Calculated properties

outward diffusion of F at the Mo(111) surface, the most weakly bound atom of an adsorbed layer of 5.8 F atoms/nm² (3 per cell), with the others left on the surface, from its most stable site 2.15 to 4.3 Å deep to that up to 2.15 Å deep; rev-vdW-DF2 + harmonic transition-state theory (remark: not checked against measurements); log₁₀ k (T = 200 °C, k in s⁻¹) 9.7; log₁₀ k (T = 300 °C, k in s⁻¹) 10.3; log₁₀ k (T = 400 °C, k in s⁻¹) 10.7
amorphous GeS2 network, reaction Ge-S + HBr → Ge-Br + H-S of one molecule with one Ge-S bond, at one 2.22 Å bond picked as typical, with the attacked Ge bonded to 4 S, and the leaving S to 2 Ge at an angle of 106° to the bond; transition-state theory on r2SCAN+rVV10 (remark: not checked against measurements; a learned potential made the glass; may be several orders of magnitude too high; the highest of 2 saddles; no tunnelling or back reaction); log10(k/s⁻¹) at 25 °C, with the molecule already next to the bond -4.0; log₁₀ of the pseudo-first-order rate constant per bond in s⁻¹, in equilibrium with gas at 1 bar and 25 °C -6.1
oxygen outdiffusion at the palladium (111) surface, the most weakly bound atom of an adsorbed layer of 10.1 O atoms/nm² (6 per cell), with the others left on the surface, from its most stable site up to 2.15 Å deep to that on the surface; r2SCAN+rVV10 + harmonic transition-state theory on rescaled rev-vdW-DF2 geometries and vibrations (remark: not checked against measurements; a host atom moved far off its site; metastable, as a structure with a displaced host atom lies lower; the highest saddle may be that of a move along the surface; rough, as the saddle is mainly a motion of other atoms; the saddle leads to a state with another adatom moved); log₁₀ k (T = 200 °C, k in s⁻¹) 3.5; log₁₀ k (T = 300 °C, k in s⁻¹) 5.3; log₁₀ k (T = 400 °C, k in s⁻¹) 6.5